Simulation summary

Calculations on tetrakis(dimethylamido)hafnium adsorbed on a full inhibitor layer of CF3COOH (bound by CF3COOH → C2OF3* + O* + ½ H2; 3.4 per nm²) on bare tungsten(110) (1.48 nm² cell) with r²SCAN+rVV10 (remark: the adsorbed precursor is ionized, so this holds only at about one per cell) yield a shortest distance from the molecule's H to the surface's W of 2.32 Å, a height of the precursor's Hf relative to the undisturbed layer's topmost non-H atom of 1.8 Å and a sum of the Bader net atomic charges over the adsorbed molecule of 0.49 e.